DFT results

Within r2SCAN, neutral H in an interstitial position in orthorhombic LaSb2 [Cmce, no. 64] (antimony-rich, 24 atoms/cell) (remark: doubtful: it includes the strain energy of another functional's geometry) is found to have a defect formation enthalpy ΔH_f of 0.20 eV.
Within LDA, rhombohedral Hg2AsI [R3m, no. 160] is found to have an a-axis length of 4.436 Å, a unit-cell edge length c of 22.33 Å, a crystallographic density D_x of 7.892 g/cc, an average nearest-neighbor distance of 2.639 Å and a shortest nearest-neighbor distance of 2.503 Å.
Within PBE, rhombohedral Y2CoAgSb2 [R3m, no. 160] (remark: doubtful: it includes the strain energy of another functional's geometry) is found to have an E_f of -0.64 eV per atom.
A sheet of ZrSnS4 [C2/m] (1 layer) was studied in HSEsol, where its CBM depth below vacuum equals 6.21 eV.
Within PBE, the monoclinic Co2GeSi(100) surface [P2_1, no. 4] (film 4.5 angstroms in thickness) is found to have a workfunction of 4.32 eV.
Within r²SCAN+SOC, neutral antisite S on the W sublattice in a sheet of WS2 (tungsten-rich, 36 atoms/cell) (remark: doubtful: it includes the strain energy of another functional's geometry) is found to have a defect formation enthalpy ΔH_f of 7.51 eV.
Within LDA, the (001) surface of rock-salt AgCl [Fm-3m] (10.9 Å film) is found to have a calculated band gap of 0.82 eV. Experiment gives bulk AgCl (Fm-3m) a band gap of 3.25 eV (0 K, indirect).
Within PBE, the (001) surface of CoP2 [P21/c] (10.2 Å film) is found to have an average nearest-neighbor distance of 2.174 Å, a slab thickness between the outermost nuclei of 8.204 Å and a shortest nearest-neighbor distance of 2.136 Å.
An Al substitutional on Ge (site 1 of 2) in monoclinic SnZrGe2Si2N8 [Pm, no. 6] (on 1 of 6 sublattice sites) was studied in HSE06+D3(BJ) (remark: doubtful: the step to a band edge, which was taken from another method's bands, may not hold here), where its calculated largest energy gap near the Fermi level equals 2.112 eV and its calculated HOMO-LUMO gap equals 0.523 eV.
the tetragonal Ga2AlP2As(100) surface [I-4m2, no. 119] (film 7.8 angstroms in thickness) was studied in CHGNet 0.3.0 (machine-learned potential), where its surface energy per unit area equals 0.39 J m-2.
Within optB86b-vdW, orthorhombic MoGe2 [Pnma, no. 62] is found to have a calculated band gap of 0.00 eV. Experimentally, MoGe2 (phase not stated) has a band gap of 0 eV (metallic, no gap).
Within PBEsol, a neutral Sn vacancy (next to 4 Al, 1 Ga and 4 Mn) in Mn2GaAlSn2 [P4mm] (24-atom cell) is found to have a density of states N(E) averaged over approximately E_F ± 0.4 eV of 0.585 states/eV per atom, an electron spin polarization in an energy window around E_F of -22.93 %, a cell spin magnetic moment of 16.19 μ_B and a largest atomic spin magnetic moment of 2.169 μ_B.
A Bi substitutional on Ta (3-fold site) in hexagonal Ta2NbN3 [P-6, no. 174] (8.33% Bi substitution) was studied in PBE, where its a-axis length equals 5.283 Å, its unit-cell edge length c equals 2.918 Å, its average of the 3 shortest interatomic distances from the doping site equals 2.288 Å and its ΔV/V (per-atom volumes) equals 1.812 %.
Within BLYP, tetragonal KMgBi [P4/nmm, no. 129] is found to have a volume per atom of 36.1 Å3/atom.
A neutral O vacancy (next to 2 Ta) in monoclinic TaNbO5 [Pm, no. 6] (+1% biaxial strain in the (001) plane of the ordered structure, 28-atom supercell) was studied in PBE, where its calculated largest energy gap near the Fermi level equals 2.018 eV and its calculated HOMO-LUMO gap equals 0.000 eV.
Within PBEsol, a Pb substitutional on In in monoclinic InGaAl2O6 [Cm, no. 8] (on 1 of 4 sublattice sites) is found to have a cell spin magnetic moment of 0.926 μ_B and a largest atomic spin magnetic moment of 0.123 μ_B.